Formula, Symmetry, Theory, V/N [Å^3/atom]
AgC2O6Rh, R-3c, r²SCAN+D4, 10.8
LaCo4Ge3P9, R3, DFT (r2SCAN), 14.6
As2CsCu3K2, R-3m, r²SCAN+rVV10, 25.3
F8H22Mg15, C2/m, hybrid DFT (HSE06), 15.8
SrLaO2I, Cmcm, hybrid DFT (HSE06), 24.8
NbO5V, Pmn2_1, r²SCAN+D4, 13.0
AuCs2F, Pmmm, r²SCAN+rVV10, 33.1
Sr2LaH7, Immm, r²SCAN+rVV10, 14.1